Task: estimate the r2SCAN meta-GGA result for the Ti-Nb-Mo compound TiNbMo₂ in P4/mmm.
Answer: bare intraband plasma frequency ħω_p 7.84 eV, lowest unscreened intraband plasma energy over electric-field directions 7.74 eV, position of the lowest plasmon resonance 11.07 eV, localized surface plasmon resonance quality factor −ε1/ε2 at 633 nm 0.14, fraction of incident sunlight absorbed by an opaque specimen 31 % and daylight transmittance of a 10 nm film 21 %

Q: What does r2SCAN meta-GGA give for the La-Ta-Nb-Ru compound LaTaNbRu₂ in I4̄m2?
A: The bare intraband plasma frequency ħω_p is 3.60 eV, the lowest unscreened intraband plasma energy over electric-field directions is 3.02 eV, the position of the lowest plasmon resonance is 13.19 eV, the fraction of incident sunlight absorbed by an opaque specimen is 45 %, the daylight transmittance of a 10 nm film is 21 % and the bandwidth of hyperbolic dispersion is 0.00 eV.

Task: estimate the r2SCAN+rVV10 result for potassium scandium bismuth selenide (K₂Sc₂Bi₂Se) in I4/mmm.
Answer: bare intraband plasma frequency ħω_p 1.56 eV, lowest unscreened intraband plasma energy over electric-field directions 1.38 eV, position of the lowest plasmon resonance 11.76 eV, fraction of incident sunlight absorbed by an opaque specimen 64 %, daylight transmittance of a 10 nm film 36 % and bandwidth of hyperbolic dispersion 0.00 eV

Q: What does r2SCAN meta-GGA give for the Mg-Pd-Bi compound MgPd₂Bi in P4/mmm?
A: The bare intraband plasma frequency ħω_p is 5.55 eV, the lowest unscreened intraband plasma energy over electric-field directions is 5.07 eV, the position of the lowest plasmon resonance is 10.68 eV, the localized surface plasmon resonance quality factor −ε1/ε2 at 633 nm is 0.40, the fraction of incident sunlight absorbed by an opaque specimen is 35 % and the daylight transmittance of a 10 nm film is 25 %.

Task: estimate the r2SCAN meta-GGA result for YScAs in I4/mmm.
Answer: bare intraband plasma frequency ħω_p 2.98 eV, lowest unscreened intraband plasma energy over electric-field directions 2.22 eV, position of the lowest plasmon resonance 15.99 eV, fraction of incident sunlight absorbed by an opaque specimen 58 %, daylight transmittance of a 10 nm film 48 % and bandwidth of hyperbolic dispersion 0.00 eV

Q: What does r2SCAN meta-GGA give for PdRh2Te2 in Ibam?
A: The bare intraband plasma frequency ħω_p is 3.03 eV, the lowest unscreened intraband plasma energy over electric-field directions is 2.66 eV, the position of the lowest plasmon resonance is 18.65 eV, the localized surface plasmon resonance quality factor −ε1/ε2 at 633 nm is 0.07, the fraction of incident sunlight absorbed by an opaque specimen is 41 % and the daylight transmittance of a 10 nm film is 22 %.

Q: What does r2SCAN meta-GGA give for zirconium copper arsenide (Zr₂CuAs) in Amm2?
A: The bare intraband plasma frequency ħω_p is 3.81 eV, the lowest unscreened intraband plasma energy over electric-field directions is 3.14 eV, the position of the lowest plasmon resonance is 17.33 eV, the fraction of incident sunlight absorbed by an opaque specimen is 52 %, the daylight transmittance of a 10 nm film is 27 % and the bandwidth of hyperbolic dispersion is 0.00 eV.

Task: estimate the r2SCAN meta-GGA result for MgPd2CuGa2 in P-3m1.
Answer: bare intraband plasma frequency ħω_p 7.95 eV, lowest unscreened intraband plasma energy over electric-field directions 7.70 eV, position of the lowest plasmon resonance 13.91 eV, localized surface plasmon resonance quality factor −ε1/ε2 at 633 nm 0.77, fraction of incident sunlight absorbed by an opaque specimen 27 % and daylight transmittance of a 10 nm film 41 %

Task: estimate the r2SCAN meta-GGA result for the Zr-Pd-Al compound Zr₂Pd₂Al in C2/c.
Answer: bare intraband plasma frequency ħω_p 2.40 eV, lowest unscreened intraband plasma energy over electric-field directions 2.18 eV, position of the lowest plasmon resonance 14.34 eV, localized surface plasmon resonance quality factor −ε1/ε2 at 633 nm 0.32, fraction of incident sunlight absorbed by an opaque specimen 41 % and daylight transmittance of a 10 nm film 30 %

Task: estimate the r2SCAN meta-GGA result for the Sc-Mo-Rh compound Sc₂MoRh₉ in P4/mmm.
Answer: bare intraband plasma frequency ħω_p 4.94 eV, lowest unscreened intraband plasma energy over electric-field directions 4.51 eV, position of the lowest plasmon resonance 9.69 eV, localized surface plasmon resonance quality factor −ε1/ε2 at 633 nm 0.37, fraction of incident sunlight absorbed by an opaque specimen 31 % and daylight transmittance of a 10 nm film 13 %

Q: What does r2SCAN meta-GGA give for the Sc-Mg-Au compound Sc₄MgAu₅ in P4/mmm?
A: The bare intraband plasma frequency ħω_p is 5.22 eV, the lowest unscreened intraband plasma energy over electric-field directions is 4.81 eV, the position of the lowest plasmon resonance is 11.83 eV, the localized surface plasmon resonance quality factor −ε1/ε2 at 633 nm is 0.64, the fraction of incident sunlight absorbed by an opaque specimen is 37 % and the daylight transmittance of a 10 nm film is 49 %.

Q: What does r2SCAN meta-GGA give for Y2CuSi in Amm2?
A: The bare intraband plasma frequency ħω_p is 2.53 eV, the lowest unscreened intraband plasma energy over electric-field directions is 1.93 eV, the position of the lowest plasmon resonance is 14.02 eV, the fraction of incident sunlight absorbed by an opaque specimen is 50 %, the daylight transmittance of a 10 nm film is 33 % and the bandwidth of hyperbolic dispersion is 0.00 eV.